* non-crystalline SiO₂ with 4.1 surface OH groups per square nanometer, tricarbonyl(trimethylenemethane)ruthenium adsorbed on a full inhibitor layer of butyl(dimethylamino)dimethylsilane (bound by SiMe2(nBu)(NMe2) + H* → SiC6H15* + C2H7N; 2.1 per nm²), 1.45 nm² surface unit cell: rev-vdW-DF2//r²SCAN+rVV10 (remark: not checked against measurements; one patch of a glass that a learned potential made; the slab has a lower form) molecular adsorption energy (negative if bound) -0.39 eV
* bare W(110), tetrakis(ethylmethylamido)hafnium adsorbed on a full inhibitor layer of butylphosphonic acid (bound by BuPO3H2 → PC4H10O3* + ½ H2; 5.4 per nm²), 1.48 nm² cell: r²SCAN+rVV10 (remark: not checked against measurements) molecular adsorption energy (negative if bound) -0.72 eV